First-principles data

## Ni$_{12}$Fe$_3$Mn (P4/mmm), -0.5% uniaxial strain parallel to [110]
r2SCAN results
cell volume per atom: 11 Å³ per atom

## scandium disilicide (ScSi$_2$) (P6/mmm)
LDA (VWN) results
remark: doubtful: it includes the strain energy of another functional's geometry
energy relative to the Cmcm phase: 161.2 meV per atom

## InHg$_2$CuS$_4$ (Cm), (100) biaxial strain, ε = -1.2%
r2SCAN results
energy difference ΔE with respect to the unstrained lattice: 2.261 meV per atom
mean in-plane stress (negative in compression): -1.201 GPa

## ZnCuO$_2$ (P3m1)
r2SCAN results
lattice parameter along the a axis: 3.193 Å
cell parameter along the c axis: 5.257 Å
crystallographic density D$_x$: 5.758 g/cm3
mean nearest-neighbor separation: 1.943 Å

## Fe$_3$YSr$_2$O$_9$ (P-3m1)
PBEsol+DMFT results
maximum long-time d-shell magnetic moment in the paramagnetic phase: 4.014 μ_B
largest instantaneous d-shell magnetic moment: 4.135 μ_B

## MgIn$_2$SiSn$_2$ (Ibam)
SOGGA11 results
remark: doubtful: it includes the strain energy of another functional's geometry
E$_{form}$: 0.0 eV atom⁻¹

## SiF4 (C2/c)
mTASK results
m$_e$*: 0.70 m₀

## ReMo$_3$S$_8$ (P-6m2)
TPSS results
D(E) averaged from about 0.4 eV below to about 0.4 eV above E$_F$: 0.314 states/eV per atom